MnP-type ZrTe
functional: mBEEF
ΔE_f: -0.97 eV per atom

orthorhombic MoTaSi (Ima2)
functional: DFT-PBEsol
remark: without LO-TO splitting
highest optical phonon frequency at Γ: 454 cm-1

monoclinic GaBaGeSb3 (P2_1/m)
functional: DFT-PBEsol
remark: doubtful: it relaxed to a cell whose proportions differ from the given one's by over 8%
DOS near E_F (about ±0.4 eV): 0.256 states/eV per atom

trigonal PtRhRu3 (P3m1), Pd dopant on a Rh site (next to 6 Rh and 6 Ru), 25% Pd substitution
functional: DFT-PBEsol
DOS near E_F (about ±0.4 eV): 1.071 states/eV per atom